DFT results

formula	symmetry	theory	ρ_0λ [10⁻¹⁶ Ω m²]	best-axis resistivity scaling figure of merit ρ_0 × λ [10⁻¹⁶ Ω m²]	ρ × λ (worst-case axis) [10⁻¹⁶ Ω m²]	transport spin polarisation P_t (negative for minority spin) [%]
S3SbSc4	P63/mmc	r²SCAN	17.8	13.1	62.3	0.00
Al3Co2	I4/mmm	r²SCAN	20.5	15.1	75.3	0.00
C3Cr2Ta2	C2/m	r²SCAN	25.4	20.8	40.2	0.00